DFT results

We ran scalar-relativistic r2SCAN on an isolated neutral Ti–Mo atom pair (lowest electronic state found, unrestricted calculation) and found that its net number of unpaired electrons at 1.2 Å is 0.00, its net number of unpaired electrons at 1.3 Å is 0.00, its net number of unpaired electrons at 1.4 Å is 0.00, its net number of unpaired electrons at 1.5 Å is 0.00 and its net number of unpaired electrons at 1.6 Å is 2. When an isolated pair of neutral Ba and Ta atoms (lowest electronic state found, spin-unrestricted) is calculated with scalar-relativistic MP2 (remark: less sure, as one determinant describes the pair poorly; unlike r2SCAN's), the net number of unpaired electrons at 2 Å is 1, the net number of unpaired electrons at 2.2 Å is 1 and the net number of unpaired electrons at 2.4 Å is 3. We ran scalar-relativistic PBE0 on an isolated neutral Ti–Ni atom pair (lowest state found, impact parameter b = 0, vs. E<sub>cm</sub>) (remark: not checked against measurements) and found that its classical turning point at 1000 eV is 0.512 Å and its classical turning point at 3000 eV is 0.3491 Å. When a surface O atom (bonded to H, and to C of the adsorbate; donating an H bond to O; 0.5 Å above the adsorbate-free surface's top heavy atom) beside reacted HNCO (turned into CH2NO2 (with OH from the slab, on Si)) on (101) surface of α-cristobalite SiO<sub>2</sub> with a single-silanol density of 4.9 nm⁻² (adsorption density 0.61 nm⁻²) is calculated with HSE06 ΔSCF on r2SCAN+rVV10 geometries (remark: its lab check passed, but had no case like this; other products may be lower), the O 1s binding energy (referenced to the vacuum level of the adsorbate-free surface, calibrated to one measured line) is 539.60 eV and the O 1s chemical shift referenced to the substrate's own O 1s line is 1.65 eV. We ran DFT (r2SCAN) on V-substituted orthorhombic Pca2_1 Hf<sub>0.5</sub>Zr<sub>0.5</sub>O<sub>2</sub> (V on 12.5% of cation sites) compensated by vacancies on 3.12% of cation sites (fully relaxed Zr<sub>14</sub>Hf<sub>13</sub>V<sub>4</sub>O<sub>64</sub> supercell, one special quasi-random structure) (remark: not checked against measurements) and found that its a lattice parameter is 5.371 Å, its cell length b is 4.999 Å and its unit-cell parameter c is 5.079 Å. We ran PBE0-D3(BJ)//ωB97X-D3(BJ) on gaseous IrF3 (name: iridium trifluoride) (remark: the singlet is spin-contaminated, so the true gap is probably about twice this) and found that its ΔE<sub>elec</sub>(singlet − triplet) is 0.36 eV. When Al(C2H5)Cl2* → AlCl2* + C2H5* on Al/Co-terminated CoAl(110) is calculated with r2SCAN+rVV10//rev-vdW-DF2 (remark: the same calculation in rev-vdW-DF2 missed its lab check; the slab's lower magnetic state isn't used), the transition-state energy relative to the adsorbed reactant is 0.21 eV and the transition-state energy relative to the gas-phase reactant is -1.78 eV. When gaseous Sn(O2CH) (name: (formato)tin) is calculated with binary-encounter-Bethe (BEB) theory on Hartree-Fock orbitals with an ωB97M-V threshold (remark: not checked against measurements), the total electron ionization cross section at 50 eV is 8.05 Å², the total electron ionization cross section at 70 eV is 8.40 Å², the total electron ionization cross section at 100 eV is 8.14 Å², the total electron ionization cross section at 200 eV is 6.50 Å², the total electron ionization cross section at 500 eV is 3.87 Å² and the total electron ionization cross section at 1000 eV is 2.36 Å². When the gas-phase reaction Al(CH3)2Cp → Al(CH2)Cp + CH4 is calculated with transition-state theory on ωB97M(2)//PBE0-D3(BJ) with Lindemann falloff (remark: the same calculation in ωB97M-V missed its lab check on main-group rates), the log10 of the rate constant in s⁻¹ at 300 °C in 100 Pa of N<sub>2</sub> is -15.9. We ran PBE0-D3(BJ)/SMD//B3LYP-D4 with no outer waters on the reaction [MoO<sub>2</sub>(H<sub>2</sub>PO<sub>4</sub>)(OH)(H<sub>2</sub>O)<sub>2</sub>] + H<sub>3</sub>PO<sub>4</sub> ⇌ [MoO<sub>2</sub>(H<sub>2</sub>PO<sub>4</sub>)<sub>2</sub>(H<sub>2</sub>O)<sub>2</sub>] + H<sub>2</sub>O in aqueous solution (ligand, in any protonation state: phosphate) (remark: not checked against measurements, and ωB97M-V/SMD's mean absolute error on binding constants is 8.1 log units) and found that its common logarithm of the reaction equilibrium constant at 25 °C is 1.9. We ran transition-state theory on optB88-vdW//r2SCAN+rVV10 (no better than guessing on published processes) on the initial uptake of bis(ethylcyclopentadienyl)ruthenium after the inhibitor bis(dimethylamino)dimethylsilane (100 Pa; a layer with a one-molecule gap in each cell wherever it stays) on unterminated Ru(0001) vs. β-Si<sub>3</sub>N<sub>4</sub>(0001) functionalized with OH at 6.0/nm² and NH at 6.0/nm² (at 10 Pa precursor) (remark: r2SCAN+rVV10 missed its lab check on sticking probabilities; first steps on ideal surfaces, not a film's selectivity; the slab has a lower form; this approach missed its lab check on selectivity; uptake on Ru(0001) may be too high; uptake on hydroxylated Si3N4 is rough) and found that its log10(rate on Ru(0001) / rate on hydroxylated Si<sub>3</sub>N<sub>4</sub>) at 250 °C is 12.6 and its log10(rate on Ru(0001) / rate on hydroxylated Si<sub>3</sub>N<sub>4</sub>) at 350 °C is 10.3. We ran PBE0-D3(BJ) on the gas-phase reaction [GaH2(OEt)]2 → 2 GaH2(OEt) (remark: not checked against measurements) and found that its dissociation enthalpy at 298 K is 186.4 kJ mol⁻¹ and its entropy change of the reaction at 298 K and 1 bar is 206 J/(mol K). We ran r2SCAN+rVV10 on the reaction SiH2* → SiH* + H* (decomposition of an adsorbed fragment; the group's H moves to a surface Si atom that is two bonds from its site) bridging the two atoms of one dimer (Si and Si) on otherwise clean Si(001)-2×1, with one C atom in the nearest like top site that isn't bonded to the site (2.36 nm² cell) (remark: the path was followed in a higher electronic state) and found that its interatomic distance of the newly created H-Si bond in the reaction product is 1.49 Å. We ran RPBE//rev-vdW-DF2 on the reaction CoH(PF3)3* → Co(PF3)3* + H* on Co/Si-terminated CoSi(100) and found that its transition-state energy relative to the adsorbed reactant is 0.31 eV. When [Ga(NH<sub>2</sub>OH)(OH)(H<sub>2</sub>O)<sub>4</sub>]2+ in water (octahedral, singlet, ligand bound by 1 O on N, protonated at amine N; ligand, in any protonation state: hydroxylamine) is calculated with B3LYP-D4/C-PCM with no outer waters, the highest harmonic frequency is 3813 cm^-1. We ran LAK on r2SCAN geometries on an In atom (bonded to 5 O and 1 H; to 6 O without the defect; 1.95 Å from the defect) at interstitial H (charge -1; as H on metal; nearest metals Zn at 1.8 Å, In at 1.9 Å, Ga at 2.6 Å, Zn at 2.7 Å and Ga at 3.4 Å) in InGaZnO<sub>4</sub> (amorphous, low density, 5.53 g/cm³) (remark: such values missed their lab check, which had only other elements; a learned potential made the glass; usually not the lowest form at this charge) and found that its ¹¹⁵In NQCC (C_Q) is 200 MHz.